Simulation summary

At the HSE06 ΔSCF on r²SCAN+rVV10 geometries level, an Al atom (bonded to 2 C, and to F of the surface) of intact adsorbed AlMe3 on amorphous Al₂O₃ bearing 7.2 fluorine atoms per square nanometer (areal coverage of 0.90 per square nanometer) (remark: its lab check passed, but had no case like this; one small patch, and a learned potential made the glass; the surface is metastable, as it has a lower form; partly dissociated, with a bond stretched by over 18%; at best metastable, as a reacted form is lower; a bond of the surface opens) shows an Al 2p3/2 relative binding energy (substrate line set to zero) of -0.51 eV.